Sn₄CrC₅ in P3m1, no. 156 by HSE (remark: doubtful: it includes the strain energy of another functional's geometry) → formation enthalpy 0.83 eV/atom
K2NiF4-type potassium tetrafluoromanganate(II) by GGA-PBEsol → G_Hill 20.33 GPa, Young's modulus (Voigt–Reuss–Hill average) 53.42 GPa, c11 86.55 GPa, c12 22.85 GPa, c13 31.63 GPa, c33 84.43 GPa
PbGeSi in P-3m1 by HSE (remark: doubtful) → near-Fermi-level density of states (DOS, window half-width ≈ 0.2 eV) 0.330 states/eV per atom
Al₃PtTi₂ in P6₃/mmc, no. 194 by r²SCAN (remark: doubtful) → magnetization M 0.44 Bohr magnetons per atom
Ir₉CrV₂ in P4/mmm, no. 123 by r²SCAN → calculated bandgap energy 0.00 eV
CdCs₂GeO₄ in I4̄, no. 82 by MACE-MPA-0 (machine-learned potential) → frequency of the lowest Γ-point optical mode (negative values denote imaginary frequencies) 43.02 cm-1
Sc3Hf2N4 in R-3m, +0.5% uniaxial strain along [0001] by GGA-PBEsol → V/N 12.7 Å3/atom
ZnKRbS in F4̄3m, no. 216 by AM05+U → c44 9.19 GPa, Poisson's ratio (Hill) 0.286, longitudinal wave velocity of the polycrystalline aggregate 3.015 km s⁻¹, transverse wave speed cT in a polycrystalline solid 1.649 km s⁻¹, θD^el 175.6 K